At the BEEF-vdW on rescaled rev-vdW-DF2 geometries level, a layer of atomic O on the Al/Ni-terminated NiAl(110) surface (5.7 O atoms/nm²) (remark: the same calculation in rev-vdW-DF2 missed its lab check on pure metals; metastable, as a structure with another adatom moved lies lower) shows a mean adsorption energy per O atom (O taken from gaseous H2O minus H2, negative if exothermic) of -0.99 eV.